Computed values

KPtO$_{6}$I [P312], (11-20) surface, t$_{film}$ = 5.2 Å
functional: HSE06 hybrid DFT
mean distance to the nearest neighbour: 1.906 Å
distance between the film's outermost nuclei: 4.517 Å
shortest distance between two atoms: 1.767 Å

MgIn$_{3}$Sn$_{2}$ [Cmmm], (010) surface, t$_{film}$ = 21.4 Å
functional: GGA-PBEsol
remark: doubtful
density of states within about 0.2 eV of the Fermi level: 0.423 states/eV per atom

CdHgSeTe [P3m1], neutral Te-on-Cd antisite (next to 4 Se), 32-atom cell
functional: GGA-PBEsol
remark: doubtful
net spin moment of the cell: 0.104 μB
largest spin moment on one atom: 0.028 μB

Hf$_{6}$In$_{2}$N [Fm-3m]
functional: rMS-RPBEl
formation energy: -0.49 eV per atom

Ag$_{5}$Al$_{3}$ [Cm], H$_\text{i}$[0] defect, 32-site supercell
functional: r2SCAN meta-GGA
largest shift of a host atom: 0.087 Å

KLaZr$_{2}$O$_{6}$ [C2/m]
functional: r2SCAN-L
volume: 19.0 Å³ per atom

NbO$_{2}$ (niobium dioxide) [P2$_{1}$/c], (001) surface, t$_{film}$ = 7.6 Å
functional: DFT-LDA
work function: 5.09 eV

La6PtSe3S2 [P-1], neutral Pt-on-S antisite, 36-atom cell
functional: HSE06 hybrid DFT
density of states within about 0.4 eV of the Fermi level: 0.501 states/eV per atom